Computed values

crystal; case; theory; remark; highest zone-center phonon frequency [cm-1]
MoPt2-type VPt2; +2% biaxial strain in the (001) plane; PET-MAD-S 1.6 (machine-learned potential); without LO-TO splitting; 190